Simulation summary

H2S on the Si(100)-(2×1):Cl surface, one Cl on every dimer atom (molecularly adsorbed at 0.85 per nm²) was studied in RPBE-D3//r2SCAN+rVV10 (remark: not checked against measurements), where its adsorption energy (negative if bound) equals -0.16 eV.